Simulation summary

pseudomorphic Ni film on Al(100), 3 atomic layers thick | r2SCAN+rVV10 | work function: 4.56 eV | minimum interatomic distance between the first monolayer and substrate Al: 2.42 Å | magnitude of the Hirshfeld spin population N↑ − N↓ per atom in the top layer: 0.89 μ_B | d-band center of the top layer relative to the Fermi level: -1.62 eV